At the r2SCAN level, substitutional Mn on Ti sites at the (011) twin boundary of C54-TiSi2 (substituting on the most open Ti site, one solute atom per 1.13 nm², with a the shortest axis and c the longest) (remark: not checked against measurements) shows an energy of the segregated solute minus that of the solute on a substitutional site in bulk TiSi2 of 0.05 eV.